At the PBE0-D3(BJ)/SMD//B3LYP-D4 level, Si–O bond cleavage in Si(OH)$_{3}$-OAl(OH)$_{2}$(H$_{2}$O) (aluminum silicate cluster model) by HF$_{2}$⁻ in aqueous solution (3 further explicit waters, etchant at 1 mol/L, associative path) (remark: this method missed its lab check; includes the metal's uptake of water; the metal may hold too few waters; forms with a further bridge, which can be much lower, were left out) shows a Gibbs energy change ΔG for forming the prereaction complex from the separated reactants at 25 °C of -25.5 kJ/mol, a free energy of TS1 (Si–F formation with H transfer) relative to the isolated reactants at 25 °C of 31.7 kJ/mol, a Gibbs free energy at 25 °C of adduct intermediate Int1 referenced to the infinitely separated reactants of 20.5 kJ/mol, a ΔG(TS2, 3 H transfers) vs. separated reactants at 25 °C of 27.7 kJ/mol, a ΔG(IM2) relative to isolated reactants (adduct, T = 25 °C) of 1.7 kJ/mol and a ΔG(TS3, Si–O cleavage) vs. separated reactants at 25 °C of 15.1 kJ/mol. At the RPBE level, Si at the Σ5 (210)[001] symmetric tilt grain boundary of Ir (fcc) (1.21 solute atoms per nm²) (remark: the same calculation in r2SCAN missed its lab check) shows an impurity segregation energy at its preferred segregation site, relative to its preferred site in bulk iridium (negative if bound) of -1.21 eV. According to r²SCAN, missing O atom near the interface of amorphous Al$_{2}$O$_{3}$ with amorphous In$_{3}$GaZn$_{2}$O$_{8}$ (4.2 Å into the amorphous In3GaZn2O8 from interface 2, at a site bonded to 3 In, Fermi level at the VBM of amorphous In3GaZn2O8, against O2 molecules) (remark: one site in one model; the defect moves or rebonds away from this site; not converged with the cell's size; a lower structure may be missing; not checked against measurements) has a formation energy of the +2 charge state of -0.14 eV. At the RPBE on r²SCAN geometries level, Sb substituting for Ta at the unstable stacking fault for 1/2[1$\bar{1}$1] slip on (110) in Ta (Im$\bar{3}$m, cubic) (remark: not checked against measurements) shows a segregation energy at the site closest to the fault plane (negative = bound) of -0.197 eV. At the LAK on r²SCAN geometries level, an O atom (neighbours Ga at 1.83 Å (which has 3 O), In at 2.13 Å (5 O), In at 2.31 Å (5 O); 2.75 Å from the defect) at an O vacancy (charge +1; the missing O was bonded to 1 Ga and 2 Zn; nearest metals Ga at 1.8 Å, Zn at 2.0 Å, Zn at 2.2 Å, In at 2.9 Å and Ga at 3.4 Å) in amorphous oxide with a metal composition of In:Ga:Zn = 5:1:3 (remark: not checked against measurements; a learned potential made the glass; this form is never the stable one in HSE06) shows an isotropic hyperfine interaction constant of the ¹⁷O nucleus of -31.4 MHz, a smallest-magnitude ¹⁷O A-tensor principal component of -20.9 MHz, an intermediate-magnitude principal value of the ¹⁷O hyperfine tensor of -20.9 MHz and a largest-magnitude principal component of the oxygen-17 hyperfine interaction of -52.5 MHz. According to LAK on r²SCAN geometries, an In atom (neighbours O at 2.06, 2.11, 2.21, 2.30, 2.33 and 2.34 Å; nearest metal Ga at 3.10 Å; 2.89 Å from the defect) at interstitial H (charge 0; as H on metal; nearest metals Zn at 1.7 Å, Ga at 2.1 Å, Ga at 2.6 Å, In at 2.9 Å and In at 3.3 Å) in InGaZnO$_{4}$ quenched into the amorphous state at 3 K ps⁻¹ (remark: a learned potential made the glass; the structure isn't a minimum in HSE06; this form is never the stable one in HSE06) has a s-orbital spin population in the atom's PAW sphere of -0.002 electrons, a spin-up minus spin-down p occupancy of the atom's PAW sphere of -0.002 electrons and a d-projected spin population within the atomic PAW sphere of -0.001 electrons. At the harmonic transition-state theory on r²SCAN+rVV10//rev-vdW-DF2 level, the decomposition of surface-bound CH$_{3}$OH to surface-bound CH$_{3}$O and H on Mo(110) with 10.7 coadsorbed F atoms per nm² (1.12 nm² cell) (remark: the same calculation in rev-vdW-DF2 missed its lab check on clean surfaces' barriers; the layer has a lower arrangement that the search missed; the barrier may be too high, as the path starts above the reactants' lowest state; counts from the reactant's rearranged layer; the top may be too high, as its layer is in a higher form than the reactant's; any barrier to entering the layer is left out) shows a log10 of the reactive sticking coefficient at 300 °C, neglecting site blocking by the layer of 0.0. According to r²SCAN+rVV10, the etch step (*O)SiF3 + MeOH(g) → *OH + SiF3(OCH3)(g) (MeOH breaking the last Si-O back bond; once the site has reacted with 2 HF) on amorphous SiO$_{2}$ with a surface OH concentration of 4.1 × 10¹⁴ cm⁻² (at the Si that starts bonded to F at 1.56, F at 1.57, F at 1.57 and O at 1.60 Å, whose 1.60 Å bond breaks, 1.45 nm² cell) (remark: not checked against measurements; a better way to the gas may need less; one patch of a glass that a learned potential made; one site of one small amorphous model; the surface is metastable, as it has a lower form) has a desorption energy E$_{des}$ of the volatile product of 0.68 eV. At the HSE level, a Si dangling bond (backed by three Si, a centre of the Pb family) near the interface of SiO$_{2}$ on (110) silicon (0.8 Å into the Si from interface 2) (remark: one site in one model; this method failed its lab check) shows a defect level (+1/0) above E$_{V}$ of silicon of 0.16 eV. At the rev-vdW-DF2 level, Hf(NH)Cl$_{3}$* → HfNCl$_{3}$* + H* on Hf/N-terminated HfN(100) (remark: this method missed its lab check; the program warned about an electronic state) shows an intrinsic activation energy of the surface step, from the adsorbed reactant of 1.81 eV. At the ωB97X-D3(BJ) level, the pre-reactive complex for gas-phase ligand exchange between IrF$_{6}$ and Zn(C$_{2}$H$_{5}$)$_{2}$ to form Ir(C$_{2}$H$_{5}$)F$_{5}$ and Zn(C$_{2}$H$_{5}$)F (quartet) shows a r(Zn–F) for the bond made in the reaction of 2.07 Å and a Zn–F Mayer BO (bond made in the reaction) of 0.30. At the ωB97M-V//ωB97X-D3(BJ) level, the reaction WOCl$_{4}$(OH$_{2}$)(g) + e⁻ → WCl$_{4}$(OH$_{2}$)⁺(g) + O(g) + 2e⁻ (remark: not checked against measurements) shows a thermochemical threshold at 0 K of 13.55 eV. At the rev-vdW-DF2 level, the CH$_{3}$N(CH$_{2}$)CH$_{2}$CN(CH)CH$_{3}$ adsorbate on the Al/Co-terminated CoAl(110) facet (remark: this method missed its lab check) shows a formation energy w.r.t. CH$_{4}$(g) + NH$_{3}$(g) + H$_{2}$(g) of 5.87 eV. At the PBEsol (partly with r²SCAN force constants) + T-matrix and Boltzmann transport level, a $\mathrm{Mo_{Al}}$ center in α-Al$_{2}$O$_{3}$ (R$\bar{3}$c, rhombohedral) (charge +3, no free-carrier scattering, 1e20 defects/cm³) (remark: the same calculation in r2SCAN missed its lab check on dopants that give free carriers) shows an average phonon-defect scattering rate at 2 THz due to the mass difference only of 0.68 ns⁻¹, an average phonon-defect scattering rate at 3 THz due to the mass difference only of 5.4 ns⁻¹, an average phonon-defect scattering rate at 4 THz due to the mass difference only of 38 ns⁻¹, an average phonon-defect scattering rate at 6 THz due to the mass difference only of 160 ns⁻¹, an average phonon-defect scattering rate at 8 THz due to the mass difference only of 75 ns⁻¹ and an average phonon-defect scattering rate at 12 THz due to the mass difference only of 38 ns⁻¹. At the B2GP-PLYP-D3(BJ)//ωB97X-D3(BJ) level, the removal of one hydrogen atom from an isolated MoO$_{2}$H$_{2}$ molecule to leave MoO$_{2}$H (remark: not checked against measurements) shows a bond dissociation energy (BDE) at 0 K of 3.00 eV. At the r²SCAN level, an In atom (bonded to 5 O; 3.41 Å from the defect) at interstitial H (charge +1; as a hydroxyl; nearest metals Zn at 2.5 Å, Zn at 2.6 Å, Zn at 2.6 Å, Zn at 2.9 Å and Zn at 3.0 Å) in amorphous oxide with a metal composition of In:Ga:Zn = 1:1:2 (remark: such values missed their lab check, which had only other elements; a learned potential made the glass; includes a lasting rearrangement of the glass) shows an indium-115 quadrupolar coupling C_Q of -262 MHz and an EFG asymmetry parameter η of 0.44. At the ωB97M-V//ωB97X-D3(BJ) level, the unimolecular decomposition of isolated BrF⁺ to Br and F⁺ (remark: not checked against measurements) shows a ΔE$_{diss}$(0 K) of 8.33 eV. According to PBE0-D3(BJ)//ωB97X-D3(BJ), gaseous CCl2I2 (name: dichlorodiiodomethane) has a VIE of 9.12 eV. According to a collision-limit estimate on PBE0-D3(BJ), the gas-phase reaction TaEtF4 → TaEtF3 + F (remark: not checked against measurements) has a log10 of an upper bound on the high-pressure rate constant in s⁻¹ at 200 °C of -46.1, a log10 of an upper bound on the high-pressure rate constant in s⁻¹ at 300 °C of -35.0 and a log10 of an upper bound on the high-pressure rate constant in s⁻¹ at 400 °C of -27.2. At the GGA-PBEsol level, Cu on Ni's site in MnP-type NiSi (Pnma) (remark: not checked against measurements) shows a defect relaxation volume of 2.1 Å^3, a slope of the defect formation energy versus biaxial strain in the (001) plane (tensile positive) of -48 meV/% and a strain derivative of the defect formation energy under uniaxial tension along [100] of -3 meV/%. At the LDA level, oxygen-deficient Al-doped rutile TiO$_{2}$ (2 Ti-site Al and 1 O vacancy in 8 f.u.) (lowest arrangement found, (110) film at -1% biaxial strain, space group Cm, the ideal rutile cell's axes a ≤ b, single domain at 0 K and fixed strain) (remark: the same calculation in r2SCAN+rVV10 missed its lab check; undoped rutile TiO2 comes out much too soft) shows a lowest eigenvalue of ε(0) of 23.3, an intermediate principal value of the static permittivity tensor of 29.2 and a maximum static dielectric eigenvalue ε$_{max}$ of 46.8. At the r²SCAN level, interstitial N at the asymmetric 52.2° grain boundary (3 -4 0)/(2 -11 10) (Σ75) in fcc Cu (site ranked 30 of 90 from the most stable by a learned potential, 1.04 solute atoms per nm²) shows a minimum N-Cu distance of 1.94 Å, a Bader charge on the nitrogen solute of -1.17 e and an atomic volume of the N solute (Voronoi) of 8.6 Å^3. According to ωB97M-V/SMD//B3LYP-D4, the wet-etch step in which aqueous F⁻ breaks the Si-O bond of the SiO$_{2}$ cluster model Si(OH)$_{3}$-OSi(OSiH$_{3}$)$_{3}$ (3 further explicit waters, etchant at 1 mol/L, associative path) (remark: this method missed its lab check; the change with temperature is unreliable) has a Gibbs energy of activation at 80 °C taken as the largest increase from the reactants or any preceding minimum of 57.0 kJ/mol and a decadic logarithm of the Eyring–Polanyi rate per bond in s⁻¹ at 80 °C with etchant at 1 mol dm⁻³ of 4.4. At the scalar-relativistic PBE0 level, the zinc–xenon neutral-atom pair in isolation (lowest electronic state found, relative to the separate atoms) (remark: not checked against measurements) shows an interaction energy at a separation of 1.3 Å of 51.26 eV, an interaction energy at a separation of 1.4 Å of 35.35 eV, an interaction energy at a separation of 1.5 Å of 24.68 eV, an interaction energy at a separation of 1.6 Å of 17.43 eV, an interaction energy at a separation of 1.8 Å of 8.989 eV and an interaction energy at a separation of 2 Å of 4.871 eV.